{"formula": "AgMn₄O₈", "sg": "I4/m", "xc": "r2SCAN+U", "magnetization M [μB per atom]": 1.00}
{"formula": "NaLuCr2O8", "sg": "I-4m2", "xc": "r2SCAN meta-GGA", "magnetization M [μB per atom]": 0.00}
{"formula": "TiPd", "sg": "P2₁/m", "xc": "DFT (PBEsol)", "magnetization M [μB per atom]": 0.00}
{"formula": "Cs3Na2Ni2F12", "sg": "Cm", "xc": "r2SCAN+U", "remark": "the magnetic order is undecided", "magnetization M [μB per atom]": 0.05}